Computed values

When a complex of sulfur on the oxygen site and a silicon vacancy (S_O–V_Si) in quartz (silica) in P3221, no. 154 (in its lowest form at each charge) is calculated with DD-r2SCAN (remark: not checked against measurements), the relaxation volume ΔV_rel of the +2 charge state, Fermi energy at the valence band edge is -6.0 Å^3, the trace of the relaxation volume tensor for q = +2, EF at the CBM is 35.3 Å^3, the dE_f/dε_∥ ((001) biaxial strain, tension positive, charge state +2, EF = E_VBM) is 20 meV/%, the minimum ∂E_form/∂ε over orientations, uniaxial tension along [100] with lateral relaxation, charge state +2, Fermi level at Ev is -30 meV/% and the strain coefficient of the formation energy (tension positive) for uniaxial loading along [100] with free lateral relaxation, most positive over orientations, charge +2, Fermi level at EV is 58 meV/%.

When Ge on Sb's site in Al2SbAs in P-4m2 (an ordered alloy) is calculated with HSE, the d_min(Ge–Al), q = 0 is 2.46 Å, the germanium displacement from the lattice site in the 0 charge state is 0.09 Å, the d_min(Ge–Al), q = -1 is 2.44 Å and the germanium displacement from the lattice site in the -1 charge state is 0.00 Å.

When boron arsenide in F-43m, no. 216 (under a constant hydrostatic pressure of 8 GPa, in tension along [100], other stresses relaxed, stress and strain counted from the hydrostatic state) is calculated with HSE06 on r2SCAN geometries (remark: on a coarse k-mesh that may miss the band edges), the Eg at the highest stress reached with r2SCAN is 0.00 eV.

We ran rev-vdW-DF2 on the band of the bend of H bonded to two Si (one mode per cell) at the reacting site after the step SiH2CH3* → SiH* + CH4(g) (at two bonded surface atoms (Si-SiH2CH3 and Si-H)) on Si(110) surface with all other sites capped by H (1.3 nm² cell) (remark: not checked against measurements; the product may have lower forms) and found that its IR intensity per cell with the field normal to the surface is 1.5 km/mol.

When the gas-phase oxidative addition Pt(CH3)2(CO)2 + H2O → PtH(CH3)2(OH)(CO)2 is calculated with ωB97X-D3(BJ) (remark: the path may end in a higher isomer of the product), the r(O···H) in the product (cleaved bond) is 3.66 Å, the Mayer bond order of the broken O-H bond in the product is 0.10, the Pt-O distance in the product (new bond) is 2.08 Å, the MBO of the newly formed Pt–O bond in the product is 0.63, the Pt-H distance in the product (new bond) is 1.58 Å and the MBO of the newly formed Pt–H bond in the product is 0.83.

When the surface step Al(CH3)3(ads) → Al(CH3)2(ads) + CH3(ads) on Al/Sc-terminated Al3Sc(111) with a preadsorbed I coverage of 5.2 nm⁻² (1.16 nm² cell) is calculated with harmonic transition-state theory on rev-vdW-DF2 (remark: this method missed its lab check on clean surfaces' barriers; the layer rearranges into a higher form than its reference, and a lower one may exist), the log10 of the forward rate coefficient in s⁻¹ at 200 °C is 5.5, the log10 of the forward rate coefficient in s⁻¹ at 300 °C is 6.4, the log10 of the forward rate coefficient in s⁻¹ at 400 °C is 7.1, the log10(k_rev/s⁻¹) at 300 °C, per site at unit coverages is 6.2 and the base-10 logarithm of the reaction probability per incident gas molecule at 300 °C, if not blocked by the layer is -6.4.

We ran LDA on polar Pca2₁ HfO2 containing In on 6.25% of cation sites together with compensating O-site vacancies on 1.56% of O sites ((001) film at -2% biaxial strain, one quasi-random Hf30In2O63 cell, uniform polarization reversal through the tetragonal structure) (remark: the same calculation in r2SCAN+rVV10 missed its lab check; real films switch at far lower fields) and found that its intrinsic coercive field from the maximum slope of the switching path, forward is 15.2 MV/cm and its intrinsic coercive field from max. dE/dP along the path, backward switching is 16.1 MV/cm.

We ran optB88-vdW//rev-vdW-DF2 on the reaction Ti(CH3NCH2)(N(CH3)2)3* → Ti(N(CH3)2)3* + CH3NCH2* on Si/Ti-terminated Ti5Si3(0001) (remark: this method puts whole depositions too far uphill; the program warned about an electronic state) and found that its reaction energy at infinite separation of the adsorbed species is -1.34 eV.

We ran rev-vdW-DF2 on Ni(CH3C(CH2)CH3)Cl adsorbed on Al-terminated Ni2Al3(10-11) (remark: some starts fell apart, so it may be short-lived) and found that its shortest interfacial Ni–Al bond, adsorbate Ni to surface Al is 2.35 Å, its shortest interfacial C–Al bond, adsorbate C to surface Al is 2.51 Å, its shortest interfacial Cl–Al bond, adsorbate Cl to surface Al is 2.30 Å, its largest Ni-C bond length inside the adsorbate is 2.07 Å, its maximum C-C bond length within the adsorbate is 1.51 Å and its intra-adsorbate Ni–Cl bond length is 2.32 Å.

We ran r2SCAN+rVV10 on the etch step *RuCl3 + *Cl → RuCl4(g) (the Ru is an adatom, and takes Cl from the terrace) on RuAl(110) at a terrace Cl density of 1.0 per nm² (1.00 nm² cell) (remark: not checked against measurements; a structure isn't fully relaxed; r2SCAN+rVV10's magnetism here may be an artefact; the open-shell product is less sure) and found that its reaction energy to the separated products is 5.92 eV and its negative of the adsorption energy of the gaseous product in its most stable adsorbed form found is 6.32 eV.

We ran GGA-PBEsol on the band of the O-C stretch of CH3 bonded to O (2 modes per cell) at the reacting site after the step O-H* + SiPh(OMe)3 → O-SiPh(OMe)2* + MeOH on hydroxylated α-Al2O3(0001) (15.3 bridging OH/nm²) (1.4 nm² cell) (remark: such values missed their lab check in r2SCAN+rVV10; the product may have lower forms) and found that its harmonic freq. (intensity-weighted avg.) is 1094 1/cm.

When a C atom (bonded to H and 2 C) of intact adsorbed Pt(MeCp)Me3 on (2×2)-O/Ru(0001) (0.25 ML, hcp hollow) (coverage 0.99 per nm²) is calculated with RPBE ΔSCF on r2SCAN+rVV10 geometries (remark: not checked against measurements; partly dissociated, with a bond stretched by over 18%), the core-level C 1s binding-energy shift (relative to C bonded to H, 2 C and Pt in gaseous Pt(MeCp)Me3, 1.43, 1.43 and 2.33 Å from its heavy neighbours, after adding the adsorbate-free surface's work function) is -1.62 eV.